Computed values

## thermal ALD cycle MoO₂Cl₂ / purge / Al(CH₃)₃ / purge for Mo on Mo(111), doses: 10 Pa for 2 s then 100 Pa for 10 s, with 5 s purges
a mean-field microkinetic model on optB88-vdW//rev-vdW-DF2 (worse than guessing on published processes) results
remark: this model missed its lab check; a real surface may go on oxidising; no growth of Mo, with solid C favoured; that may be false, as this functional puts deposition too far uphill
net Mo atom uptake per ALD cycle at 100 °C: 0.00 atoms/nm²